PBE run on tetragonal sodium manganese dioxide (NaMnO₂) (I4₁/a, #88) finished: calculated minimum direct band gap = 1.33 eV
r²SCAN+rVV10 run on RbAlAs2S5 (C2) finished: total magnetic moment per atom = 0.00 μB per atom
r²SCAN run on tetragonal SrEuRu₄As₄ (strontium europium ruthenium arsenide) (P4/mmm, #123) finished: shear modulus = 46 GPa, elastic modulus (E) = 117 GPa
PBE run on monoclinic K₃WP₃ (potassium tungsten phosphide) (C2/m, #12) finished: ρ_calc = 2.95 g/cm3, energy relative to competing phases = 87 meV/atom, cohesive energy = 3.42 eV atom⁻¹
r²SCAN+U run on tetragonal Fe₂F₇ (iron fluoride) (I4/mmm, #139) finished: ρ_calc = 3.52 g/cm3, energy relative to competing phases = 45 meV/atom
r²SCAN run on tetragonal intermetallic Y₂MgCo₂ (P4/mbm, #127) finished: total magnetic moment per atom = 0.00 μB per atom
r²SCAN+rVV10 run on tetragonal calcium silicon nitride (CaSiN₂) (I4̄2d, #122) finished: bulk modulus = 152 GPa
r²SCAN+rVV10 run on tetragonal antiperovskite lithium hydroxide chloride finished: ρ_calc = 1.96 g/cm3, energy relative to competing phases = 6 meV/atom, cohesive energy = 3.80 eV atom⁻¹
r²SCAN+U run on MnB2O4 (Pc) finished: ΔHf = -2.47 eV atom⁻¹
vdW-DF-cx run on triclinic Mg(OH)₂·H₂O (P1, #1) finished: average volume per atom = 7.9 Å^3/atom
r²SCAN run on tetragonal Mn₂Zr₅N₈ (manganese zirconium nitride) (I4/mmm, #139) finished: ΔHf = -1.43 eV atom⁻¹
r²SCAN run on orthorhombic TaRhGe (tantalum rhodium germanide) (Pnma, #62) finished: ρ_calc = 12.95 g/cm3, energy relative to competing phases = 27 meV/atom, cohesive energy = 6.35 eV atom⁻¹, Fermi-level density of states = 0.17 per eV per atom